compound  space group  method  shortest distance from Ni to its first shell of neighbours [Å]  longest distance from Ni to its first shell of neighbours [Å]
NiPtPd8Bi2  C2/m  r²SCAN  2.778  2.846